Simulation summary

Within HSE06, CdCu₄ (I4/m, No. 87) is found to have a lowest optical phonon at the zone centre (negative if imaginary) of 110.5 cm⁻¹.
Ca₂LaNbO₆ (R3, No. 146) (16 GPa) was studied in r2SCAN, where its lowest optical phonon at the zone centre (negative if imaginary) equals 148.1 cm⁻¹, its mean electronic relative permittivity equals 4.322, its long-wavelength refractive index (mean over directions) equals 2.079 and its birefringence (extraordinary less ordinary index) equals -0.071.
Within LDA, L12 MnZn₃ (remark: not the ground state; doubtful) is found to have a lowest optical phonon at the zone centre (negative if imaginary) of 162.4 cm⁻¹.
CH₅NO₂ (Pc, No. 7) was studied in r2SCAN+D3(BJ), where its lowest optical phonon at the zone centre (negative if imaginary) equals 57.69 cm⁻¹.
Zn₂Ge₂P₃Sb (C2, No. 5) was studied in HSE06, where its lowest optical phonon at the zone centre (negative if imaginary) equals 81.70 cm⁻¹.
Within PBEsol, Au₃Pd₂ (Immm, No. 71) is found to have a lowest optical phonon at the zone centre (negative if imaginary) of 62.04 cm⁻¹.
Within PBEsol, LuTi₂TaO₈ (I-4m2, No. 119) is found to have a lowest optical phonon at the zone centre (negative if imaginary) of 103.8 cm⁻¹, a mean electronic relative permittivity of 5.277, a mean lattice thermal conductivity at 300 K of 3.117 W/(m K), a lattice thermal conductivity across the c axis at 300 K of 2.952 W/(m K), a lattice thermal conductivity along the c axis at 300 K of 3.446 W/(m K) and a mean lattice thermal conductivity at 300 K with a single isotope of each element of 3.119 W/(m K).
Within PET-OMAD-S (machine-learned potential), Ta₂NbRu (P4/mmm, No. 123) ((100) plane strained biaxially by -0.75%) is found to have a lowest optical phonon at the zone centre (negative if imaginary) of 116.0 cm⁻¹.